With r2SCAN+rVV10, we obtain for tetragonal Ba4TiBi4 in P-421c a volume of 42.8 Å³/atom.
With r2SCAN, we obtain for cubic Pd2ZnSi(221) surface in Fm-3m a surface energy of 1.09 J/m2.
Calculations on triclinic GaCrSiO5 in P-1 with r2SCAN yield a density of 4.75 g/cm³, an energy above competing phases of 24 meV/atom and a cohesive energy of 5.67 eV/atom.
Calculations on tetragonal Mg2Ti3Pt23(117) surface in P4mm with RPBE yield an adsorption energy of H by RPBE of -0.51 eV, an adsorption energy of OH by RPBE of -0.61 eV and an adsorption energy of H less that of OH by RPBE of 0.10 eV.